Calculated properties

AgNi2IrO6 (R3, rhombohedral) by r2SCAN+U -> site-resolved magnetic moment (Ag) 0.05 Bohr magnetons, site-resolved magnetic moment (Ir) -0.68 Bohr magnetons
Rb3ScBi2 (Ibam, orthorhombic) by r2SCAN+rVV10 -> principal component of the electric field gradient at the scandium site -1.85 ×10²¹ V/m², Sc-site field-gradient asymmetry parameter 0.38, unsigned quadrupole coupling constant (QCC) of Sc 9.82 MHz, max. NQR freq. (Sc) 2.07 MHz, principal component of the electric field gradient at the bismuth site 13.8 ×10²¹ V/m², Bi-site field-gradient asymmetry parameter 0.29
Ag2Au3Ga2 (C2/m, monoclinic) by r2SCAN -> average Bader volume per Ag atom 17.4 Å^3, average Bader volume per Au atom 20.2 Å^3, average Bader volume per Ga atom 13.3 Å^3
BaAgAu (P-6m2, hexagonal) by r2SCAN -> interband ε_2 at 0.5 eV 28, interband ε_2 at 0.75 eV 27, interband ε_2 at 1 eV 13, interband ε_2 at 1.25 eV 13, interband ε_2 at 1.5 eV 16, interband ε_2 at 2 eV 14
Ti2CAs (R3m, rhombohedral) by r2SCAN -> principal component of the electric field gradient at the carbon site 0.15 ×10²¹ V/m², C-site field-gradient asymmetry parameter 0.00, principal component of the electric field gradient at the arsenic site -13.2 ×10²¹ V/m², As-site field-gradient asymmetry parameter 0.00, unsigned quadrupole coupling constant (QCC) of As 99.5 MHz, max. NQR freq. (As) 49.8 MHz
TiVMn2 (P4/mmm, tetragonal) by r2SCAN -> atomic volume 13.4 A^3/atom
AgCd2IO6 (R3, rhombohedral) by r2SCAN -> minimum I–O interatomic distance 1.90 Å, minimum Cd–O interatomic distance 2.22 Å, minimum Ag–O interatomic distance 2.31 Å
Pt2ZnAl (P4/mmm, tetragonal) by r2SCAN -> interband ε_2 at 0.5 eV 18, interband ε_2 at 0.75 eV 14, interband ε_2 at 1 eV 14, interband ε_2 at 1.25 eV 13, interband ε_2 at 1.5 eV 11, interband ε_2 at 2 eV 8.8
Ba3Al2SnSi (Imm2) by r2SCAN -> average Bader volume per Ba atom 31.9 Å^3, average Bader volume per Al atom 22.5 Å^3, average Bader volume per Sn atom 49.9 Å^3, average Bader volume per Si atom 45.2 Å^3
Y2Ti2Ge2C (I4/mmm, tetragonal) by r2SCAN -> magnetization M 0.28 Bohr magnetons per atom
Sc2Br3Cl (C2/m, monoclinic) by r2SCAN+rVV10 -> magnetization M 0.00 Bohr magnetons per atom
Sr2RhSn8 (P4/mmm, tetragonal) by r2SCAN -> N(E_F) 0.24 per eV per atom
Sr2Rh4Sn3As (P-4m2, tetragonal) by r2SCAN -> principal component of the electric field gradient at the strontium site -1.03 ×10²¹ V/m², Sr-site field-gradient asymmetry parameter 0.12, unsigned quadrupole coupling constant (QCC) of Sr 7.63 MHz, max. NQR freq. (Sr) 1.27 MHz, principal component of the electric field gradient at the arsenic site -8.93 ×10²¹ V/m², As-site field-gradient asymmetry parameter 0.00
GaSiPS (P3m1, trigonal) by r2SCAN+rVV10 -> Ga 4s orbital occupancy per atom 1.1, normalized first moment of the occupied Ga 4s projected density of states about the VBM -7.68 eV, Ga 4p orbital occupancy per atom 1.8, Si 3p orbital occupancy per atom 2.6, P 3p orbital occupancy per atom 3.6, normalized first moment of the occupied P 3p projected density of states about the VBM -3.51 eV
Ti10Sn3Sb3 (P-62m, hexagonal) by r2SCAN -> formation enthalpy -0.47 eV atom⁻¹
YRh2Si2 (P4/nmm, tetragonal) by r2SCAN -> N(E_F) 0.53 per eV per atom
C13H18N2O3 (P21, monoclinic) by r2SCAN+rVV10 -> average Bader volume per C atom 9.0 Å^3, average Bader volume per H atom 6.6 Å^3, average Bader volume per O atom 14.4 Å^3, average Bader volume per N atom 12.6 Å^3
La5CoPb3 (P63/mcm) by r2SCAN -> site-resolved magnetic moment (Co) 1.12 Bohr magnetons, site-resolved magnetic moment (Pb) 0.05 Bohr magnetons
SiTe (C2, monoclinic) by r2SCAN+rVV10 -> electron effective mass m* 0.38 m_0
Ca3Er2UN6 (C2/m) by r2SCAN shifted to the HSE06 gap -> refractive index extrapolated to infinite wavelength 2.52, high-frequency dielectric constant ε_∞ 6.33, refractive index n (λ = 589 nm) 2.70, double refraction at long wavelengths 0.118, Δn(589 nm) 0.154, V-number 9.0
Cs2HgGeS4 (C2, monoclinic) by r2SCAN+rVV10 shifted to the HSE06 gap -> refractive index extrapolated to infinite wavelength 2.17, high-frequency dielectric constant ε_∞ 4.69, refractive index n (λ = 589 nm) 2.28, double refraction at long wavelengths 0.238, Δn(589 nm) 0.264, V-number 13
NbPd4Au3 (I4/mmm) by r2SCAN -> unscreened plasma frequency 3.51 eV, RMS Fermi velocity 3.91 ×10⁵ m/s, ρ_0λ product 17.5 ×10⁻¹⁶ Ω m², ω_p,min 2.34 eV, max. plasma freq. 3.97 eV, resistivity–mean free path product along the best axis 13.4 ×10⁻¹⁶ Ω m²
Ba2Au7Al12 (P-6) by r2SCAN -> Ba 5p orbital occupancy per atom 5.9, occupied Ba 5p band center relative to the Fermi level -13.42 eV, Au 5d orbital occupancy per atom 9.5, occupied Au 5d band center relative to the Fermi level -5.92 eV, Al 3p orbital occupancy per atom 2.3, occupied Al 3p band center relative to the Fermi level -3.85 eV
Ti2VZn (P4/mmm) by r2SCAN -> max. atomic-sphere spin moment m_s 1.97 Bohr magnetons